Computed values

1. rhombohedral NaCuNb$_{2}$O$_{6}$ (R3): DFT-LDA conduction-band effective mass 0.99 m_e
2. trigonal Sn$_{3}$ZrS$_{4}$Se$_{4}$ (P$\bar{3}$m1): vdW-DF conduction-band effective mass 0.50 m_e
3. Mg4SnO5 (R-3m), on the lattice of Mg4ZnO5: GGA-PBE conduction-band effective mass 0.62 m_e
4. rhombohedral Pb$_{2}$SnTiO$_{6}$ (R3m): GLLB-SC conduction-band effective mass 0.47 m_e
5. rhombohedral PbMgSSe (R3m): BLYP conduction-band effective mass 0.40 m_e
6. orthorhombic KScHf$_{2}$O$_{6}$ (Amm2): PW91 (remark: doubtful) conduction-band effective mass 2.05 m_e
7. orthorhombic Sr$_{3}$P$_{4}$ (Fdd2): r²SCAN conduction-band effective mass 0.75 m_e
8. rhombohedral Li$_{7}$NbO$_{6}$ (R3), ε$_{biax}$ = +2% in the (0001) plane: vdW-DF-cx (remark: doubtful) conduction-band effective mass 2.65 m_e
9. trigonal LuAgZnP$_{2}$ (P3m1): GGA-PBEsol (remark: doubtful) conduction-band effective mass 0.36 m_e
10. cubic MgBa$_{2}$TeO$_{6}$ (Fm$\bar{3}$m): r²SCAN conduction-band effective mass 0.37 m_e
11. hexagonal MoSSe (P$\bar{6}$m2), ε$_{biax}$ = -0.75% in the (0001) plane: PBE+D3(BJ) (remark: doubtful) conduction-band effective mass 0.53 m_e
12. ScGaAlN3 (P3m1), +5.4% shear strain between [1-100] and [11-20]: GGA-PBE conduction-band effective mass 0.46 m_e
13. Li8PbO6 (R-3), -1.6% uniaxial strain along [0001]: WC conduction-band effective mass 0.66 m_e
14. cubic Tl$_{2}$LiScF$_{6}$ (Fm$\bar{3}$m), at a pressure of 6 GPa: DFT-LDA conduction-band effective mass 0.38 m_e
15. In2S3, sheet, on the lattice of Sb2S3: DFT-LDA conduction-band effective mass 0.26 m_e
16. tetragonal Sr$_{2}$ZrTiO$_{6}$ (P4/mmm): GGA-PBE conduction-band effective mass 0.61 m_e